| formula | space group | case | method | result |
|---|---|---|---|---|
| YCo5 | P6/mmm | Cu substituting for Co (6-fold site), 3.33% Cu | DFT (PBEsol) | near-Fermi-level density of states (DOS, window half-width ≈ 0.4 eV) 1.402 states/eV per atom; electron spin polarization in an energy window around EF -65.58 %; net spin magnetic moment per cell 39.29 μB; largest atomic spin magnetic moment 1.464 μB |
| RuCoGaSi | F-43m | neutral Ru-on-Co antisite, 32-atom cell | mBEEF | near-Fermi-level density of states (DOS, window half-width ≈ 0.4 eV) 0.314 states/eV per atom |
| Ta2Pd9Te (tantalum palladium telluride) | P4/mmm, No. 123 | - | DFT (PBEsol) | near-Fermi-level density of states (DOS, window half-width ≈ 0.4 eV) 0.490 states/eV per atom |
| Pt-Pd-Cu compound PtPd4Cu3 | Pmma, No. 51 | neutral Pt-site vacancy, 32 atoms/cell | DFT (r2SCAN) | near-Fermi-level density of states (DOS, window half-width ≈ 0.4 eV) 0.909 states/eV per atom |
| SrGaSi | P-6m2 | Al substituting for Ga, 1 in 8 | HISS | near-Fermi-level density of states (DOS, window half-width ≈ 0.4 eV) 0.292 states/eV per atom |
| Sr-Ir-Ga compound Sr3Ir2Ga4 | C2/m, No. 12 | substitutional La impurity at the Sr site (15-fold site), 1 in every 12 substituted | DFT (r2SCAN) | near-Fermi-level density of states (DOS, window half-width ≈ 0.4 eV) 0.555 states/eV per atom |
| YRu2Ga2B | P4/mmm | neutral Ru-on-Ga antisite, 24-atom cell | DFT (r2SCAN) | near-Fermi-level density of states (DOS, window half-width ≈ 0.4 eV) 0.447 states/eV per atom |
| Ba-Cu-Sn compound BaCuSn | P63/mmc, No. 194 | neutral Sn-site vacancy, 24 atoms/cell | WC | near-Fermi-level density of states (DOS, window half-width ≈ 0.4 eV) 0.632 states/eV per atom |
| Mg-Au-Ag compound Mg2AuAg | P4/mmm, No. 123 | neutral Au-site vacancy, 32 atoms/cell | r2SCAN+D4 | near-Fermi-level density of states (DOS, window half-width ≈ 0.4 eV) 0.271 states/eV per atom |
| CrMo3C2N2 | P3m1 | neutral C vacancy (next to 6 Mo), 32-atom cell | TASK | near-Fermi-level density of states (DOS, window half-width ≈ 0.4 eV) 0.416 states/eV per atom |
| Ti-Co-Pd compound Ti4Co3Pd | R-3m, No. 166 | neutral Co-on-Pd antisite, 32 atoms/cell | TM | near-Fermi-level density of states (DOS, window half-width ≈ 0.4 eV) 0.985 states/eV per atom; electron spin polarization in an energy window around EF 28.48 %; net spin magnetic moment per cell 11.87 μB; largest atomic spin magnetic moment 1.262 μB |
| D022 titanium trialuminide | - | substitutional Au impurity at the Ti site, 1 in every 9 substituted | r2SCAN-L | near-Fermi-level density of states (DOS, window half-width ≈ 0.4 eV) 0.446 states/eV per atom |